DFT results

Calculations on HfTiVS6 (P3m1) (on the lattice of HfTiVSe6) with DFT (LDA) yield a density of states within about 0.2 eV of the Fermi level of 0.339 states/eV per atom, a spin polarisation near the Fermi level of 83.91 % and a largest spin moment on one atom of 1.077 μB.
With DFT (r2SCAN), we obtain for Hf2Ti4AgSb (Pm) a density of states within about 0.2 eV of the Fermi level of 0.810 states/eV per atom.
Calculations on BaAgZn6 (P4/mmm) with HSEsol yield a density of states within about 0.2 eV of the Fermi level of 0.381 states/eV per atom.
With optB88-vdW, we obtain for La2Au6Al (P-3m1) (remark: doubtful) a density of states within about 0.2 eV of the Fermi level of 0.433 states/eV per atom.
With r2SCAN-L, we obtain for FeCo2PtN (P4/mmm) (-1% biaxial strain in the (001) plane) a density of states within about 0.2 eV of the Fermi level of 0.607 states/eV per atom, a spin polarisation near the Fermi level of -58.24 % and a largest spin moment on one atom of 2.736 μB.
Calculations on WPbS2Se2 (P3m1) (on the lattice of WSnS2Se2) with rev-vdW-DF2 yield a density of states within about 0.2 eV of the Fermi level of 0.351 states/eV per atom.
Calculations on Cr7Ge (Pm-3) (+2% biaxial strain in the (111) plane) with DFT (LDA) yield a density of states within about 0.2 eV of the Fermi level of 0.990 states/eV per atom.
Calculations on Co2GaGe (Fm-3m) (+0.75% uniaxial strain along [111]) with SCAN+rVV10 yield a density of states within about 0.2 eV of the Fermi level of 0.325 states/eV per atom, a mean Fermi velocity of 6.165 10⁵ m/s, a spin polarisation near the Fermi level of 18.17 % and a largest spin moment on one atom of 0.825 μB.
Calculations on Nb2MoRu (P4/mmm) with WC yield a density of states within about 0.2 eV of the Fermi level of 0.504 states/eV per atom and a mean Fermi velocity of 3.669 10⁵ m/s.
Calculations on Cd3PbS2Te2 (Pm) with PBEsol+D3(BJ) yield a density of states within about 0.2 eV of the Fermi level of 0.069 states/eV per atom.
Calculations on Sr2RhAl (R3m) with DFT (r2SCAN) yield a density of states within about 0.2 eV of the Fermi level of 0.641 states/eV per atom, a mean Fermi velocity of 4.200 10⁵ m/s, a shear modulus (Hill average) of 8.89 GPa, a Young's modulus (Hill average) of 24.10 GPa, an elastic constant C11 of 60.66 GPa and an elastic constant C12 of 36.94 GPa.
With DFT (r2SCAN), we obtain for KAlHfTiO6 (F-43m) a density of states within about 0.2 eV of the Fermi level of 0.373 states/eV per atom.
Calculations on ZrTaN2 (Pmma) (on the lattice of TaNbN2) with DFT (r2SCAN) yield a density of states within about 0.2 eV of the Fermi level of 0.335 states/eV per atom.
Calculations on Zr4Ga2S (C2/m) with DFT (PBEsol) yield a density of states within about 0.2 eV of the Fermi level of 0.727 states/eV per atom.
Experimentally, unstrained FePt3 (Pm-3m) has an ordered moment of 3.3 μB (for Fe). With DFT (r2SCAN), we obtain for isoferroplatinum (FePt3) (+1.6% biaxial strain in the (001) plane) (remark: not the ground state) a density of states within about 0.2 eV of the Fermi level of 0.572 states/eV per atom, a mean Fermi velocity of 4.913 10⁵ m/s, a spin polarisation near the Fermi level of -15.96 % and a largest spin moment on one atom of 3.666 μB.
Calculations on W2AlC (P6_3/mmc) with r2SCAN+rVV10 yield a density of states within about 0.2 eV of the Fermi level of 0.578 states/eV per atom.